elemental silicon, O interstitial next to substitutional Zn, spin-polarized, total moment 0 μB at charge state 0 and 1 μB at charge state -1, not the lowest-energy structure but a metastable one at charge state 0 by r2SCAN (remark: such barriers missed their lab check, and real ones can be far lower) → electron capture barrier from Marcus theory (initial charge state 0) 0.01 eV, non-radiative hole-capture barrier by Marcus theory, starting from charge state -1 0.04 eV